Calculated properties

RPBE//rev-vdW-DF2 predicts that the reaction Rh(CH2CHCHCH2)Cp(g) + 1/4 CH3OH(g) → Rh(s) + CpH(g) + CH2CHCHCH2(g) + 1/4 CO(g) (remark: this method missed its lab check, putting depositions too far uphill) has an electronic energy of reaction of 0.15 eV, a ΔrG at 200 °C, pi = 1 bar for every gas of -0.78 eV, a ΔrG at 300 °C, pi = 1 bar for every gas of -0.96 eV and a ΔrG at 400 °C, pi = 1 bar for every gas of -1.14 eV.
r2SCAN+rVV10//rev-vdW-DF2 gives the reaction Mo(PhMe)2(g) + 6 CH3CH(CH3)OH(g) → Mo(s) + 6 CH3C(CH3)O(g) + 14/3 CH3CHCH2(g) (remark: this method missed its lab check, putting depositions too far uphill) an electronic energy of reaction of 2.84 eV, a ΔrG at 200 °C, pi = 1 bar for every gas of -1.63 eV, a ΔrG at 300 °C, pi = 1 bar for every gas of -2.46 eV and a ΔrG at 400 °C, pi = 1 bar for every gas of -3.28 eV.
optB88-vdW//rev-vdW-DF2 predicts that the reaction Ru(EtCp)(dmpd)(g) + 19 O2(g) → Ru(s) + 14 CO2(g) + 10 H2O(g) (dmpd: 2,4-dimethylpentadienyl) (remark: this method missed its lab check, putting depositions too far uphill) has an electronic energy of reaction of -78.51 eV, a ΔrG at 200 °C, pi = 1 bar for every gas of -80.48 eV, a ΔrG at 300 °C, pi = 1 bar for every gas of -80.98 eV and a ΔrG at 400 °C, pi = 1 bar for every gas of -81.50 eV.
RPBE//rev-vdW-DF2 gives the reaction IrCp(CO)2(g) + 1/2 CH3CH2OH(g) → Ir(s) + CpH(g) + 1/2 CH3CHO(g) + 2 CO(g) (remark: this method missed its lab check, putting depositions too far uphill) an electronic energy of reaction of 1.63 eV, a ΔrG at 200 °C, pi = 1 bar for every gas of 0.04 eV, a ΔrG at 300 °C, pi = 1 bar for every gas of -0.25 eV and a ΔrG at 400 °C, pi = 1 bar for every gas of -0.54 eV.